Crystal  Space group  Functional  Remark  Volume per atom [Å3/atom]
Mn2Pt6Ni  Fmmm  r2SCAN  not the ground state  14.5
trigonal NiSr2F6  P-3m1, #164  PBEsol  -  12.4